Calculated properties

## SnNiRhLaSb in P4/nmm
PBEsol+SOC results
near-Fermi-level density of states (DOS, window half-width ≈ 0.2 eV): 0.624 states/eV per atom

## Ta3ZnN in Cmcm, at 6 GPa
HISS results
near-Fermi-level density of states (DOS, window half-width ≈ 0.2 eV): 0.240 states/eV per atom

## Al5Nb in R32
HSE06 hybrid DFT results
near-Fermi-level density of states (DOS, window half-width ≈ 0.2 eV): 0.177 states/eV per atom
VRH shear modulus G: 89.89 GPa
E_Hill: 212.8 GPa
single-crystal elastic constant C11: 201.8 GPa
single-crystal elastic constant C12: 48.16 GPa
single-crystal elastic constant C13: 60.02 GPa

## Ga2Hf3 in P4/mbm
WC results
near-Fermi-level density of states (DOS, window half-width ≈ 0.2 eV): 1.045 states/eV per atom

## Mn2CoS2O4 in Cm, +0.8% uniaxial strain along [010]
rev-vdW-DF2 results
near-Fermi-level density of states (DOS, window half-width ≈ 0.2 eV): 0.392 states/eV per atom
largest single-site spin moment (m_max): 2.771 μ_B

## BiSnTl in R3m
r2SCAN meta-GGA results
near-Fermi-level density of states (DOS, window half-width ≈ 0.2 eV): 0.334 states/eV per atom
mean carrier speed at the Fermi energy: 6.719 10⁵ m/s

## NiCo2Mo3Si3 in P3m1, ε = +2% along [1-100], all other strain components zero
HISS results
near-Fermi-level density of states (DOS, window half-width ≈ 0.2 eV): 0.450 states/eV per atom
strain energy per atom: 5.283 meV/atom
σ (uniaxial, tension positive): 5.790 GPa

## AgPdPt2Mg4 in R-3m
DFT-LDA results
near-Fermi-level density of states (DOS, window half-width ≈ 0.2 eV): 0.323 states/eV per atom

## Hf2O3 in C2/m, +1.5% uniaxial strain along [010], other dimensions held
r2SCAN meta-GGA results
near-Fermi-level density of states (DOS, window half-width ≈ 0.2 eV): 0.342 states/eV per atom
strain energy per atom: 2.450 meV/atom
σ (uniaxial, tension positive): 3.875 GPa

## Al5Ti4Pt in P4/m, ε_[001] = -1.2%, uniaxial
HSE06 hybrid DFT results
near-Fermi-level density of states (DOS, window half-width ≈ 0.2 eV): 0.348 states/eV per atom

## NiCo2Rh in Pmm2
PBEsol+SOC results
near-Fermi-level density of states (DOS, window half-width ≈ 0.2 eV): 1.016 states/eV per atom
largest single-site spin moment (m_max): 1.756 μ_B
max. abs. orbital moment on a single atom: 0.076 μ_B

## SnAlAgSc in Pmmm
HSE12s results
near-Fermi-level density of states (DOS, window half-width ≈ 0.2 eV): 0.269 states/eV per atom
mean carrier speed at the Fermi energy: 8.948 10⁵ m/s
VRH shear modulus G: 45.00 GPa
E_Hill: 114.1 GPa
Poisson's ratio from the Hill-averaged bulk and shear moduli: 0.268
longitudinal sound velocity vl (polycrystalline): 4.741 km/s

## Al3Ti2Hf2 in P6/mmm, ε_[1-100] = -1.5%, uniaxial
DFT (PBEsol) results
near-Fermi-level density of states (DOS, window half-width ≈ 0.2 eV): 0.523 states/eV per atom
strain energy per atom: 2.967 meV/atom
σ (uniaxial, tension positive): -3.471 GPa

## CaIrFeP2 in I-4m2
HSE06 hybrid DFT results
near-Fermi-level density of states (DOS, window half-width ≈ 0.2 eV): 0.206 states/eV per atom

## Ca3CuN2O in P4/mmm, +2% uniaxial strain along [001]
HSE06 hybrid DFT results
near-Fermi-level density of states (DOS, window half-width ≈ 0.2 eV): 0.383 states/eV per atom
strain energy per atom: 3.648 meV/atom
σ (uniaxial, tension positive): 3.769 GPa

## In3Pt3Sc2Zr in Amm2
DFT (PBEsol) results
near-Fermi-level density of states (DOS, window half-width ≈ 0.2 eV): 0.554 states/eV per atom

## Pd5Pt2 in C2/m, under biaxial strain of +2% in the (001) plane, other dimensions fixed
r2SCAN meta-GGA results
near-Fermi-level density of states (DOS, window half-width ≈ 0.2 eV): 1.983 states/eV per atom
strain energy per atom: 15.91 meV/atom
average in-plane stress (tensile positive): 7.925 GPa

## YRu2Cd3 in P6/mmm, at 5 GPa
HISS results
near-Fermi-level density of states (DOS, window half-width ≈ 0.2 eV): 0.690 states/eV per atom

## BeCa3Ge6 in Pm
r2SCAN-L results
near-Fermi-level density of states (DOS, window half-width ≈ 0.2 eV): 0.318 states/eV per atom

## InSc2S in R-3m
DFT-LDA results
near-Fermi-level density of states (DOS, window half-width ≈ 0.2 eV): 0.487 states/eV per atom
mean carrier speed at the Fermi energy: 4.027 10⁵ m/s
VRH shear modulus G: 49.20 GPa
E_Hill: 125.0 GPa
single-crystal elastic constant C11: 155.2 GPa
single-crystal elastic constant C12: 40.43 GPa

## Y4Co2InGa3 in Cm, +3% uniaxial strain along [010]
TM results
near-Fermi-level density of states (DOS, window half-width ≈ 0.2 eV): 0.953 states/eV per atom

## MoVS2Te2 in R3m, at the lattice parameters of WMoS2Te2
DFT-LDA results
near-Fermi-level density of states (DOS, window half-width ≈ 0.2 eV): 0.342 states/eV per atom
spin polarisation in the vicinity of the Fermi level: -56.00 %
largest single-site spin moment (m_max): 0.713 μ_B

## Co3Mo in P-6m2
HSE06 hybrid DFT results
remark: doubtful: the run may have ended in a false, metastable or unconverged electronic or spin state
near-Fermi-level density of states (DOS, window half-width ≈ 0.2 eV): 0.379 states/eV per atom
spin polarisation in the vicinity of the Fermi level: -6.83 %

## Pt2CoW in P4/mmm
r2SCAN meta-GGA results
remark: not the ground state
near-Fermi-level density of states (DOS, window half-width ≈ 0.2 eV): 0.871 states/eV per atom
mean carrier speed at the Fermi energy: 3.154 10⁵ m/s
spin polarisation in the vicinity of the Fermi level: 12.47 %
largest single-site spin moment (m_max): 1.678 μ_B

## A15 Nb3Ge in Pm-3n
SG4 results
near-Fermi-level density of states (DOS, window half-width ≈ 0.2 eV): 1.436 states/eV per atom

## Sc2PSe in Pmmn
r2SCAN meta-GGA results
near-Fermi-level density of states (DOS, window half-width ≈ 0.2 eV): 0.331 states/eV per atom

## C15 W2Hf in Fd-3m
DFT-LDA results
near-Fermi-level density of states (DOS, window half-width ≈ 0.2 eV): 0.422 states/eV per atom
VRH shear modulus G: 93.96 GPa
E_Hill: 250.4 GPa
single-crystal elastic constant C11: 357.8 GPa
single-crystal elastic constant C12: 194.6 GPa
single-crystal elastic constant C44: 103.3 GPa

## Ga4Au3NiCa2 in P-4m2, biaxially strained by +2.4% in the (100) plane
DFT (PBEsol) results
near-Fermi-level density of states (DOS, window half-width ≈ 0.2 eV): 0.497 states/eV per atom
average in-plane stress (tensile positive): 2.249 GPa

## C15 Al2Y
rSCAN results
remark: doubtful
near-Fermi-level density of states (DOS, window half-width ≈ 0.2 eV): 0.575 states/eV per atom

## PdNiLa4N4 in Cmmm, biaxially strained by +3.6% in the (001) plane
DFT (PBEsol) results
near-Fermi-level density of states (DOS, window half-width ≈ 0.2 eV): 0.233 states/eV per atom
strain energy per atom: 31.79 meV/atom
average in-plane stress (tensile positive): 7.838 GPa

## GaCuTe2 in Pm, biaxially strained by -1.6% in the (001) plane
r2SCAN+D3(BJ) results
near-Fermi-level density of states (DOS, window half-width ≈ 0.2 eV): 0.033 states/eV per atom
strain energy per atom: 3.584 meV/atom
average in-plane stress (tensile positive): -1.388 GPa

## P3Se4 in R-3m
rVV10 results
near-Fermi-level density of states (DOS, window half-width ≈ 0.2 eV): 0.460 states/eV per atom